First-principles data

At the r²SCAN+rVV10//rev-vdW-DF2 level, the reaction MoO2I2* → MoO2I* + I* on Mo(321) (remark: the same calculation in rev-vdW-DF2 missed its lab check; it probably has a faster way to split) shows a barrier height from the adsorbed reactant to the transition state of 0.18 eV and an E_TS − E(gas-phase reactant) of -7.64 eV. At the optB88-vdW//rev-vdW-DF2 level, the reaction Rh(Me-amd)* → Rh* + Me-amd* on Rh(111) (Me-amd: N,N'-dimethylacetamidinate) (remark: the same calculation in rev-vdW-DF2 missed its lab check; the saddle has no imaginary mode on a rigid slab) shows a barrier height from the adsorbed reactant to the transition state of 0.10 eV. At the optB88-vdW//rev-vdW-DF2 level, the reaction cyclo[CCHCHCHCHCH]* → cyclo[CCCHCHCHCH]* + H* on Ru(0001) (remark: the same calculation in rev-vdW-DF2 missed its lab check) shows a barrier height from the adsorbed reactant to the transition state of 0.96 eV. According to RPBE//rev-vdW-DF2, the reaction O2* → 2 O* on Ir(111) precovered with 5.8 O per nm² (1.03 nm² cell) has a barrier height from the adsorbed reactant to the transition state of 0.28 eV, a reverse activation barrier from the separately adsorbed products of 1.81 eV and a transition-state energy relative to that on the clean surface, both referenced to the gas phase of 0.46 eV.